Simulation summary

| Crystal | Symmetry | Functional | Result |
|---|---|---|---|
| SrLaCuSbO<sub>6</sub> | Pc, monoclinic | r2SCAN+U | magnitude of the Cu spin magnetic moment with spin-orbit coupling 0.72 μB |
| AgMg<sub>2</sub>PuO<sub>6</sub> | R3, rhombohedral | r²SCAN | magnitude of the Pu spin magnetic moment with spin-orbit coupling 1.14 μB |
| Ni2Ir | Cm | r²SCAN | magnitude of the Ir spin magnetic moment with spin-orbit coupling 0.56 μB; total spin moment M<sub>spin</sub> with spin–orbit coupling (SOC) 2.16 μB per formula unit |
| Na<sub>2</sub>Ca<sub>3</sub>PuS<sub>6</sub> | C2/m, monoclinic | r²SCAN | magnitude of the Pu spin magnetic moment with spin-orbit coupling 3.80 μB; total spin moment M<sub>spin</sub> with spin–orbit coupling (SOC) 3.85 μB per formula unit |
| Cu2FeSnS4 | I-42m | r²SCAN | magnitude of the Fe spin magnetic moment with spin-orbit coupling 3.22 μB |
| RbAgSbCl<sub>6</sub> | P312, trigonal | r2SCAN+rVV10 | magnitude of the Sb spin magnetic moment with spin-orbit coupling 0.19 μB |
| NaTl4Np3O12 | Im-3m | r²SCAN | magnitude of the Np spin magnetic moment with spin-orbit coupling 0.56 μB |
| Bi<sub>3</sub>MnO<sub>6</sub> | Cmc2<sub>1</sub>, orthorhombic | r2SCAN+U | magnitude of the Mn spin magnetic moment with spin-orbit coupling 3.28 μB; total spin moment M<sub>spin</sub> with spin–orbit coupling (SOC) 3.99 μB per formula unit |